Within r²SCAN+U, with HSE06's ε∞, Fe$_{15}$O$_{16}$ in P1, No. 1 is found to have a highest zone-centre phonon wavenumber with the longitudinal-optical (LO) correction of 621 cm-1 and a highest principal index of refraction of 2.50.
Within r²SCAN+U, with HSE06's ε∞, Sr$_2$V$_3$O$_9$ in Cc, No. 9 is found to have a highest zone-centre phonon wavenumber with the longitudinal-optical (LO) correction of 978 cm-1 and a highest principal index of refraction of 1.98.
Within r²SCAN, with HSE06's ε∞, CuV$_2$O$_6$ in P-1, No. 2 is found to have a highest zone-centre phonon wavenumber with the longitudinal-optical (LO) correction of 1017 cm-1.
Cu4Mg2V6O21 in P1 was studied in r²SCAN+U, with HSE06's ε∞, where its highest zone-centre phonon wavenumber with the longitudinal-optical (LO) correction equals 1028 cm-1 and its birefringence Δn at zero frequency equals 0.497.
V$_2$O$_3$ in C2/c, No. 15 was studied in r²SCAN+U, with HSE06's ε∞, where its highest zone-centre phonon wavenumber with the longitudinal-optical (LO) correction equals 767 cm-1 and its birefringence Δn at zero frequency equals 0.83.
TiV$_3$O$_9$ in C2/m, No. 12 was studied in r²SCAN+U, with HSE06's ε∞, where its highest zone-centre phonon wavenumber with the longitudinal-optical (LO) correction equals 1087 cm-1 and its birefringence Δn at zero frequency equals 0.787.
Within r²SCAN+U, with HSE06's ε∞, MgVO$_3$ in Cmcm, No. 63 is found to have a highest zone-centre phonon wavenumber with the longitudinal-optical (LO) correction of 1084 cm-1 and a birefringence Δn at zero frequency of 0.442.
In$_2$V$_2$O$_7$ in I4$_1$md, No. 109 was studied in r²SCAN+U, with HSE06's ε∞, where its highest zone-centre phonon wavenumber with the longitudinal-optical (LO) correction equals 785 cm-1.
γ-CoV$_2$O$_6$ in P-1, No. 2 was studied in r²SCAN+U, with HSE06's ε∞, where its highest zone-centre phonon wavenumber with the longitudinal-optical (LO) correction equals 1024 cm-1 and its highest principal index of refraction equals 2.35.
Within r²SCAN, with HSE06's ε∞, Ba5V3O13 in P63/m is found to have a highest zone-centre phonon wavenumber with the longitudinal-optical (LO) correction of 894 cm-1 and a width of the negative-permittivity region between 770 and 1250 cm⁻¹ of 66.7 cm-1.
Within r²SCAN+U, with HSE06's ε∞, Fe$_2$P$_2$O$_7$ in P-1, No. 2 is found to have a highest zone-centre phonon wavenumber with the longitudinal-optical (LO) correction of 1220 cm-1 and a dielectric factor 1/ε∞ − 1/ε0 in the Fröhlich coupling of 0.231.
Li$_2$MnSiS$_4$ in I-4, No. 82 was studied in r²SCAN, with HSE06's ε∞, where its highest zone-centre phonon wavenumber with the longitudinal-optical (LO) correction equals 550 cm-1.
Within r²SCAN+U, with HSE06's ε∞, ZnCo$_3$Fe$_8$O$_{16}$ in P1, No. 1 is found to have a highest zone-centre phonon wavenumber with the longitudinal-optical (LO) correction of 695 cm-1 and a birefringence Δn at zero frequency of 0.135.
Li$_5$Fe$_3$As$_2$O$_{10}$ in P1, No. 1 was studied in r²SCAN+U, with HSE06's ε∞, where its highest zone-centre phonon wavenumber with the longitudinal-optical (LO) correction equals 741 cm-1 and its birefringence Δn at zero frequency equals 0.907.
Within r²SCAN+U, with HSE06's ε∞, MgV4O10 in P-1 is found to have a highest zone-centre phonon wavenumber with the longitudinal-optical (LO) correction of 1006 cm-1 and a width of the negative-permittivity region between 770 and 1250 cm⁻¹ of 54.6 cm-1.